DFT results

WC-type ruthenium monoboride, biaxial ε∥ = -2%, (101̄0) plane / SG4 / wavenumber of the lowest-lying optical phonon at the Brillouin zone centre (negative if imaginary) 589.5 cm⁻¹
Cd3S2Te (Imm2) / GW (G0W0 from r2SCAN) / calculated bandgap energy 1.55 eV
tetragonal Nb₅Mo (P4/mmm) / r2SCAN+SOC / volume per atom 17.6 Å³/atom
monoclinic W₂SeSO₈ (Cm) / hybrid DFT (HSE06) / calculated bandgap energy 0.88 eV
tetragonal ZrCu₆Al (P4/mmm), fixed ZrNi₆Al cell / WC / density of states within about 0.2 eV of the Fermi energy 0.544 states/eV per atom
Ga5N2As3 (R3m) / hybrid DFT (HSE06) / heat of formation -0.14 eV atom⁻¹
LiAgPb2I6 (R3), at 6 GPa / DFT (r2SCAN) / static relative permittivity 13.6
BaSrSc2S6 (Cm) / WC / calculated bandgap energy 1.84 eV
tetragonal Ti₃In (I4/mmm), uniaxial strain ∥ [001]: -1% / DFT (PBEsol) / calculated bandgap energy 0.00 eV
CsInSe2 (C2/c) / DFT (r2SCAN) / static relative permittivity 8.8
beta-HfMo2O8 (C2/c), -1.5% uniaxial strain along [100] / PET-OMat-S (machine-learned potential) / strain energy per atom 0.673 meV per atom / uniaxial stress (+ tensile, − compressive) -1.067 GPa
B2 MnPd, biaxial ε∥ = -2.4%, (001) plane / MACE-MPA-0 (machine-learned potential) (remark: not the ground state; without LO-TO splitting) / highest Γ-point phonon frequency 195 cm⁻¹
tetragonal LiRh₂NiC (P4/mmm) / DFT (r2SCAN) / heat of formation -0.09 eV atom⁻¹
RhAg2 (I4/mmm) / DFT (PBEsol) (remark: without LO-TO splitting) / highest Γ-point phonon frequency 192 cm⁻¹
rhombohedral InAl₅Sb₆ (R3) / GLLB-SC / calculated bandgap energy 1.59 eV
hexagonal BaAg₂Sn₃ (P6/mmm) / DFT (r2SCAN) (remark: doubtful) / density of states within about 0.2 eV of the Fermi energy 0.399 states/eV per atom